DFT results

Formula; Space group; Method; Remark; MnAl–MnZn mixing energy (Pm-3m endmembers as reference) [meV per atom]
Mn2AlZn; P4/mmm, #123; DFT (PBEsol); -; 8.065
Mn4AlZn3; Im-3m, #229; RPA@PBEsol; doubtful: it includes the strain energy of another functional's geometry; 27.27